Computed values

Crystal  Symmetry  Functional  Remark  Result  measured
YZr2Zn3  P4/mmm  r2SCAN  metallic, and in good metals electrons carry most of the heat  bulk over shear modulus 2.11; longitudinal sound speed 4.83 km/s; transverse sound speed 2.60 km/s; mean sound speed 2.91 km/s; Debye temperature 321 K; minimum lattice thermal conductivity 0.77 W/(m K)  -
Sc3Au4Al2  C2/m  r2SCAN  -  interband ε2 (0.5 eV) 69; interband ε2 (0.75 eV) 48; interband ε2 (1 eV) 31; interband ε2 (1.25 eV) 22; interband ε2 (1.5 eV) 19; interband ε2 (2 eV) 16  -
C18H30N4O8S2  P-1  r2SCAN+rVV10 shifted to the HSE06 gap  -  refractive index at 589 nm (at 39° from b) 1.56; refractive index at 589 nm (at 44° from a) 1.72; refractive index at 589 nm (at 34° from c) 1.84  -
UNb2O6  C2/m  r2SCAN+U  -  electron density of states mass 14 m_e; effective density of conduction states at 300 K 1.3e+21 per cm³; distance to the next conduction band of its spin 0.04 eV; hole mass 5.8 m_e; hole density of states mass 12 m_e; effective density of valence states at 300 K 1e+21 per cm³  -
BaPtCuBi2  P21/m  r2SCAN+rVV10  -  plasma frequency 3.48 eV; rms Fermi velocity 5.66 ×10⁵ m/s; resistivity times mean free path 24.8 ×10⁻¹⁶ Ω m²; lowest plasma frequency 2.59 eV; highest plasma frequency 4.10 eV; resistivity times mean free path along best axis 19.2 ×10⁻¹⁶ Ω m²  -
LaSc3Se6  P21/m  r2SCAN  -  elastic constant (C44) 40.1 GPa; elastic constant (C55) 32.2 GPa; elastic constant (C66) 30.1 GPa; elastic constant (C15) 9.8 GPa; elastic constant (C25) 0.8 GPa; elastic constant (C35) -8.3 GPa  -
Fe23O25  P-1  r2SCAN+U  -  elastic constant (C24) 14.8 GPa; elastic constant (C25) -0.9 GPa; elastic constant (C26) 10.3 GPa; elastic constant (C34) -1.1 GPa; elastic constant (C35) -3.3 GPa; elastic constant (C36) 7.9 GPa  -
BaNpO2(PO4)·H2O  P21/c  r2SCAN+U  -  nearest neighbours (H–O) 0.97 Å; nearest neighbours (P–O) 1.52 Å; nearest neighbours (Np–O) 1.86 Å; nearest neighbours (Ba–O) 2.74 Å  -
CaCu3P2  C2/m  r2SCAN  -  shear modulus 52.5 GPa; Young's modulus 134 GPa; Poisson ratio 0.28; density 5.40 g/cm³; hydrostatic bulk modulus 100 GPa; universal anisotropy index 0.20  -
SrCuGaF6  C2  r2SCAN  -  quadrupole coupling size (Cu) 22.7 MHz; highest NQR line (Cu) 11.8 MHz; field gradient Vzz (Ga) -2.14 ×10²¹ V/m²; field gradient's asymmetry (Ga) 0.17; quadrupole coupling size (Ga) 8.85 MHz; highest NQR line (Ga) 4.45 MHz  -
ZnSO4  I-4  r2SCAN  -  bulk over shear modulus 1.87; longitudinal sound speed 3.28 km/s; transverse sound speed 1.83 km/s; mean sound speed 2.04 km/s; Debye temperature 246 K; minimum lattice thermal conductivity 0.64 W/(m K)  -
C13SbN2H11Br2  Cm  r2SCAN+rVV10 shifted to the HSE06 gap  -  refractive index at long wavelengths 1.98; electronic permittivity 3.90; refractive index at 589 nm 2.08; birefringence at long wavelengths 0.556; birefringence at 589 nm 0.673; Abbe number 10  -
CuZr4Se4S4  F-43m  r2SCAN  -  formation energy -1.55 eV/atom  -
La2Ni4Ga5  Fmmm  r2SCAN  -  unscreened plasma energy of free electrons 3.53 eV; least unscreened plasma energy over polarisations 2.80 eV; lowest plasmon 13.95 eV; sunlight absorbed by an opaque piece 44 %; daylight through a 10 nm film 27 %; width of hyperbolic range 0.00 eV  -
K3CaNp2O9  P-3m1  HSE06  -  sizes of the largest moments within atomic spheres (Np) 0.98 μB  -
Ti3FeAs2  P-4m2  r2SCAN  -  mean spins with what they induce (Fe) 1.51 μB  -
Sr3Fe2ZrO9  P-3m1  r2SCAN+U  -  calculated band gap 0.00 eV  -
Sr2PtGaN  P21/m  r2SCAN  -  permittivity at 633 nm (ε1) 2.6; permittivity at 633 nm (ε2) 1.9  -
Zr8ZnSn2  C2/m  r2SCAN  -  plasma frequency 2.58 eV; rms Fermi velocity 2.20 ×10⁵ m/s; resistivity times mean free path 17.7 ×10⁻¹⁶ Ω m²; lowest plasma frequency 2.25 eV; highest plasma frequency 2.87 eV; resistivity times mean free path along best axis 14.8 ×10⁻¹⁶ Ω m²  -
CaLa2PtAl3Ge2  Amm2  r2SCAN  -  colour CIELAB (L*) 78; colour CIELAB (a*) 0.00; colour CIELAB (b*) 0.00; colour CIELAB (C*) 0.00  -
Zr2TiSn  P4/mmm  r2SCAN  -  formation energy -0.35 eV/atom  -
Sr3Ag9Al2  Immm  r2SCAN  -  interband ε2 (0.5 eV) 106; interband ε2 (0.75 eV) 66; interband ε2 (1 eV) 45; interband ε2 (1.25 eV) 24; interband ε2 (1.5 eV) 18; interband ε2 (2 eV) 12  -
Li3PdSc3O8  R-3m  r2SCAN  -  nearest neighbours (Pd–O) 2.02 Å; nearest neighbours (Sc–O) 2.09 Å; nearest neighbours (Li–O) 2.19 Å  -
PrPd2Ga  Pnma  r2SCAN  -  mean Bader basin volume (Pr) 20.1 Å³; mean Bader basin volume (Pd) 21.2 Å³; mean Bader basin volume (Ga) 15.1 Å³  -
PuP2O7  Pa-3  r2SCAN+U  -  energy above hull 23 meV/atom; density 4.03 g/cm³  density = 4.37 g/cm³ (cubic)
Sc2TlP  R-3m  r2SCAN  -  formation energy -1.03 eV/atom  -
CrCmO3  Pnma  r2SCAN+U shifted to the HSE06 gap  -  refractive index at 589 nm (along a) 2.28; refractive index at 589 nm (along b) 2.26; refractive index at 589 nm (along c) 2.28  -
Sr2LaAg3  Cmmm  r2SCAN  -  formation energy -0.25 eV/atom  -
Tl2AgU2Te6  C2/m  r2SCAN+rVV10  -  volume 35.5 Å³/atom  -
Y2H2BrCl3  P3m1  r2SCAN+rVV10  -  mean Bader charge (Y) 2.06 e; mean Bader charge (H) -0.63 e; mean Bader charge (Br) -0.67 e; mean Bader charge (Cl) -0.73 e  -
CuTa2(P2O7)3  P21/c  r2SCAN+U  -  field gradient Vzz (Cu) -26.4 ×10²¹ V/m²; field gradient's asymmetry (Cu) 0.26; quadrupole coupling size (Cu) 140 MHz; highest NQR line (Cu) 70.9 MHz; field gradient Vzz (Ta) -4.13 ×10²¹ V/m²; field gradient's asymmetry (Ta) 0.38  -
Sc2Ru5B2As  P4/mbm  r2SCAN  -  interband ε2 (3 eV) 19; interband ε2 (5 eV) 14  -